Simulation summary

formula; case; method; remark; result
bare W(100) slab; one impact of a neutral 15 eV He atom, incident along the normal, on a line that passes 1.87 Å from W at the top and 1.94 Å from W at the top, slab at 0 K, depths below the host's highest atom, negative above it; r²SCAN molecular dynamics; one trajectory, not a mean; "ΔE_pot at 0.5 fs 0.09 eV; ΔE_pot at 2.9 fs 0.29 eV; ΔE_pot at 5.4 fs 0.82 eV; ΔE_pot at 7.9 fs 1.94 eV; ΔE_pot at 10.6 fs 3.90 eV; ΔE_pot at 13.6 fs 9.36 eV"
p(2×2)-reconstructed Si(100) (initially bare, buckled dimers) after an uptake of 10.2 Cl atoms nm⁻²; one impact of a neutral 25 eV Ar atom, incident along the normal, aimed at a point 0.1 Å from the highest atom, which is Cl, on a line that passes 0.10 Å from Cl 1.0 Å above the top and 1.68 Å from Si at the top, slab at 0 K, depths below the host's highest atom, negative above it; r²SCAN molecular dynamics; one trajectory, not a mean; "ΔE_pot at 1.2 fs 0.00 eV; ΔE_pot at 7.1 fs 0.11 eV; ΔE_pot at 13.1 fs 1.33 eV; ΔE_pot at 19.5 fs 7.85 eV; ΔE_pot at 24.4 fs 12.60 eV; ΔE_pot at 46.1 fs 6.22 eV"
Si0.5Ge0.5(100)-(2×1), with one Cl on each dimer atom; one impact of a neutral 25 eV Ar atom, incident along the normal, on a line that passes 1.58 Å from Cl 1.9 Å above the top and 1.82 Å from Si 2.5 Å below the top, slab at 0 K, depths below the host's highest atom, negative above it; r²SCAN molecular dynamics; "the total energy wasn't well conserved; one trajectory, not a mean"; "ΔE_pot at 33.3 fs 6.38 eV; ΔE_pot at 41.2 fs 3.81 eV; ΔE_pot at 85.5 fs 14.30 eV; ΔE_pot at 190.2 fs 14.44 eV; ΔE_pot at 271.2 fs 10.57 eV; ΔE_pot at 352.2 fs 11.52 eV"
β-Si3N4(0001) with 6.0 NH2 and 6.0 NH per nm², then modified (added HCl: 2.7 per nm²); recoil ejection of NH4 from the surface, kick along the outward normal to the group NH4 as a whole, which has no covalent bonds to the surface and whose N lies 1.01 Å below the highest atom, 1.50 nm² cell at 0 K, one trajectory after a recoil of 5.961 eV; r²SCAN molecular dynamics; -; "ΔE_pot at 6.75 fs 0.26 eV; ΔE_pot at 13.7 fs 0.86 eV; ΔE_pot at 20.83 fs 1.47 eV; ΔE_pot at 28.29 fs 2.00 eV; ΔE_pot at 35.23 fs 2.41 eV"
rearranged form of amorphous SiO2 with F; one impact of a neutral 5 eV F atom, incident along the normal, aimed at a point 0.1 Å from the highest Si atom, on a line that passes 0.89 Å from F 0.8 Å above the top and 0.10 Å from Si 0.4 Å below the top, slab at 0 K, depths below the host's highest atom, negative above it; r²SCAN molecular dynamics; "one trajectory, not a mean; a learned potential made the glass"; "ΔE_pot at 1.3 fs -0.03 eV; ΔE_pot at 10.1 fs -0.07 eV; ΔE_pot at 19 fs 0.53 eV; ΔE_pot at 24.8 fs 1.69 eV; ΔE_pot at 32.3 fs 0.63 eV; ΔE_pot at 47 fs 1.00 eV"
adsorbate-free monoclinic HfO2(-111); one impact of a neutral 75 eV Ar atom, incident along the normal, aimed at a point 0.1 Å from the highest Hf atom, on a line that passes 1.69 Å from O at the top and 0.10 Å from Hf 0.9 Å below the top, slab at 0 K, depths below the host's highest atom, negative above it; r²SCAN molecular dynamics; "the pseudopotentials make the closest collision's repulsion too high; one trajectory, not a mean"; ΔE_pot at 458.8 fs 17.48 eV
bare Pt(111); one impact of a neutral 6.8 eV Xe atom, incident at 45° from the normal, on a line that passes 0.44 Å from Pt at the top and 1.89 Å from Pt at the top, slab at 0 K, depths below the host's highest atom, negative above it; r²SCAN molecular dynamics; one trajectory, not a mean; "ΔE_pot at 1.3 fs -0.07 eV; ΔE_pot at 24 fs -0.11 eV; ΔE_pot at 44.4 fs -0.11 eV; ΔE_pot at 64.8 fs 0.04 eV; ΔE_pot at 85.8 fs 0.76 eV; ΔE_pot at 108.8 fs 1.90 eV"
graphite (0001); one impact of a neutral 5 eV Ar atom, incident at 60° from the normal, on a line that passes 1.80 Å from C at the top and 0.95 Å from C at the top, slab at 0 K, depths below the host's highest atom, negative above it; r²SCAN molecular dynamics; "the total energy wasn't well conserved; one trajectory, not a mean"; "ΔE_pot at 72.8 fs 1.01 eV; ΔE_pot at 88.4 fs 0.85 eV; ΔE_pot at 104 fs 0.75 eV; ΔE_pot at 119.6 fs 0.61 eV; ΔE_pot at 150.7 fs 0.55 eV; ΔE_pot at 166.3 fs 0.48 eV"
monolayer of MoS2; one impact of a neutral 25 eV H atom, incident along the normal, aimed at a point 0.1 Å from the highest Mo atom, on a line that passes 1.77 Å from S at the top and 1.80 Å from S at the top, slab at 0 K, depths below the host's highest atom, negative above it; r²SCAN molecular dynamics; one trajectory, not a mean; "ΔE_pot at 0.1 fs -0.06 eV; ΔE_pot at 1 fs -0.05 eV; ΔE_pot at 2 fs 0.13 eV; ΔE_pot at 2.9 fs 0.45 eV; ΔE_pot at 3.8 fs 0.79 eV; ΔE_pot at 5 fs 23.59 eV"